Calculated properties

At the r2SCAN level, Cu3 Zn1 in I4/mmm shows a dNN(Cu–Cu) of 2.56 Å and a NN Cu–Zn separation of 2.56 Å. At the r2SCAN+rVV10 level, In1 S6 Sr5 in C2/m shows a NN In–S separation of 2.94 Å and a NN Sr–S separation of 2.98 Å. At the r2SCAN level, In1 Pd1 Ti2 in P4/mmm shows a NN Pd–In separation of 2.86 Å and a dNN(Ti–Ti) of 2.86 Å. According to r2SCAN+rVV10, As2 Eu3 S8 in R-3c has a NN As–S separation of 2.18 Å and a NN Eu–S separation of 2.90 Å. According to r2SCAN+U, Ba2 Cr1 O6 Zr1 in I4/mmm has a NN Cr–O separation of 1.92 Å, a NN Zr–O separation of 2.09 Å and a NN Ba–O separation of 2.85 Å. According to r2SCAN, Hf3 Mg1 N6 Sc2 in C2/m has a NN Hf–N separation of 2.21 Å, a NN Sc–N separation of 2.26 Å and a NN Mg–N separation of 2.27 Å. At the r2SCAN level, La2 Ni1 Si1 in P21/m shows a NN Ni–Si separation of 2.38 Å and a NN La–Ni separation of 2.80 Å. At the r2SCAN level, Fe1 Ge2 In3 Y3 in P-62m shows a NN Fe–In separation of 2.75 Å, a NN In–Ge separation of 2.85 Å and a NN Y–Fe separation of 2.98 Å. According to r2SCAN+rVV10, Ag5 Br6 Na1 in C2/m has a NN Ag–Br separation of 2.84 Å and a NN Na–Br separation of 2.91 Å. According to r2SCAN, Cr2 V3 W6 in C2/m has a dNN(Cr–Cr) of 2.52 Å, a NN V–W separation of 2.62 Å and a dNN(W–W) of 2.67 Å. According to r2SCAN, Na4 O8 Rh3 Sc1 in R-3m has a NN Rh–O separation of 2.06 Å, a NN Sc–O separation of 2.12 Å and a NN Na–O separation of 2.34 Å. At the r2SCAN level, Cs2 P4 Si1 Zn3 in C222 shows a NN Si–P separation of 2.31 Å, a NN Zn–P separation of 2.43 Å and a NN Cs–P separation of 3.61 Å.